rev-vdW-DF2//r2SCAN+rVV10 gives the reaction MoCp2H2 → MoH(C5H5)2* + H* (MoCp2H2 = bis(cyclopentadienyl)dihydridomolybdenum) at a full inhibitor layer of (dimethylamino)trimethylsilane (bound by SiMe3(NMe2) → SiC5H14N* + ½ H2; 2.0 per nm²) on bare Mo(110) (1.54 nm² cell) (remark: not checked against measurements; the inhibitors move aside, over an unknown barrier) a reaction energy (from the separated reactants to the adsorbed products) of -1.44 eV. rev-vdW-DF2//r2SCAN+rVV10 gives the reaction O-H* + Ru(C6H6)(chd) → O-Ru(chd)(C6H6·H)* (Ru(C6H6)(chd) = (benzene)(1,3-cyclohexadiene)ruthenium) on a-TiO2 (4.1 OH/nm²) (A = 1.46 nm² per cell) (remark: not checked against measurements; one patch of a glass that a learned potential made) a reaction energy (from the separated reactants to the adsorbed products, with the surface annealed) of -0.84 eV.